According to PBEsol+U, the (11-20) surface of PdNiF6 [R-3] (12.3 Å film) has an ionization energy of 7.8 eV. According to PBEsol, the (010) face of SrAu2SnSe4 [No. 23] (slab thickness = 7.9 Å) has an ionization energy of 5.4 eV. At the rVV10 level, a 2D form of ZrSnS4 [No. 8] (1-layer) shows an ionization energy of 6.7 eV. According to PBEsol, the (010) surface of MgHg2SSe2 [Cmc21] (10.9 Å film) has an ionization energy of 5.7 eV. According to HSE06, the (11-20) surface of BaZn2Sb2 [P-3m1] (6.8 Å film) has an ionization energy of 3.8 eV. According to PBEsol, the (010) face of HgZnS2 [No. 31] (slab thickness = 8.0 Å) has an ionization energy of 5.7 eV. At the EV93 level, the (110) face of LiYS2 [No. 141] (slab thickness = 9.5 Å) shows an ionization energy of 4.5 eV. At the LDA level, the (100) face of Si2CGe [No. 5] (slab thickness = 12.0 Å) shows an ionization energy of 5.0 eV. At the LDA level, the (010) face of cadmium orthostannate [No. 12] (slab thickness = 8.2 Å) shows an ionization energy of 6.0 eV. According to HSE06, the (001) surface of BaMgO2 [Pnma] (12.0 Å film) has an ionization energy of 5.7 eV. At the LDA level, Sb_Bi (site 1 of 2) in a sheet of SnGeBi4Te8 (25% Sb doping) shows an ionization energy of 5.0 eV. At the N12-SX level, the (100) face of AgCu2PSe4 [No. 121] (slab thickness = 14.3 Å) shows an ionization energy of 5.8 eV. According to HSE06, the (010) face of Mg3ZnO4 [No. 8] (slab thickness = 8.2 Å) has an ionization energy of 6.6 eV. At the rev-vdW-DF2 level, the (11-20) face of SnHgS2 [No. 164] (slab thickness = 7.3 Å) shows an ionization energy of 4.9 eV. At the r2SCAN+D4 level, the (11-20) surface of AuCuGa2O4 [P-6m2] (7.5 Å film) shows an ionization energy of 4.7 eV. According to r2SCAN, the (001) face of Mg2BN2Br [No. 15] (slab thickness = 12.2 Å) has an ionization energy of 6.1 eV. According to HSE06, the (010) face of fergusonite gadolinium tantalate [No. 15] (slab thickness = 16.5 Å) has an ionization energy of 8.1 eV. At the WC level, the (110) surface of RbAuSeS2 [C2/c] (10.9 Å film) shows an ionization energy of 5.2 eV. According to rVV10, a 2D form of MgBi2F12 [No. 2] (2-layer stack) has an ionization energy of 10.6 eV. At the r2SCAN level, the (100) face of PtSnSe [No. 29] (slab thickness = 12.5 Å) shows an ionization energy of 4.7 eV. At the r2SCAN+D4+SOC level, the (10-10) face of cesium dibromoiodide [No. 166] (slab thickness = 3.7 Å) (remark: doubtful: a label or description may not fit the structure that was computed) shows an ionization energy of 6.5 eV. According to PBEsol, a (010) film of MgCd4Se5 (about 9 Å thick ({110} on the underlying cubic axes), with S for the outermost Se) has an ionization energy of 6.0 eV. According to r2SCAN, the (11-20) face of rhombohedral indium(III) oxide (slab thickness = 5.5 Å) has an ionization energy of 6.7 eV. When In2O3 (Ia-3) is measured, the ionisation energy is 8.15 eV. According to r2SCAN, a 2D form of cobalt trichloride [No. 162] (3-layer stack) has an ionization energy of 7.1 eV.